Q: What does LDA give for a (1 0 0) slab of tetragonal Zr2AuGe2 (P4/mbm) (film thickness 13.6 Å)?
A: The WF is 3.76 eV.